- amorphous HfO2 with 6.7 OH per nm², trimethylgallium adsorbed on a full inhibitor layer of aniline (bound by aniline + OH* → C6H6N* + H2O; 4.2 per nm²), 1.19 nm² cell: transition-state theory on ωB97M-V//r²SCAN+rVV10 (remark: not checked against measurements; one patch of a glass that a learned potential made; with estimated vibrations) Arrhenius activation energy of molecular desorption at 250 °C 0.52 eV, log10(k_des/s⁻¹) for molecular desorption at 150 °C 9.9, log10(k_des/s⁻¹) for molecular desorption at 250 °C 11.1, log10(k_des/s⁻¹) for molecular desorption at 350 °C 11.9